Computed values

r2SCAN run on Ag3Cl2F (Cmc21, no. 36) finished: E above hull = 13 meV atom⁻¹, cohesive energy per atom = 2.82 eV per atom, D_calc = 5.83 g cm⁻³
r2SCAN+rVV10 run on Ba2Bi6Rh (P-3m1, no. 164) finished: width of the hyperbolic frequency range = 0.00 eV, mean imaginary part of the interband dielectric function from 800 to 2500 nm = 43
r2SCAN+rVV10 run on SeTe2Y3 (C2/m, no. 12) finished: EF-referenced center of mass of the occupied Se 4p partial DOS = -5.42 eV
r2SCAN run on Pd7Te (Fm-3m, no. 225) finished: closest Pd–Pd contact distance = 2.81 Å, nearest-neighbour Pd–Te distance = 2.81 Å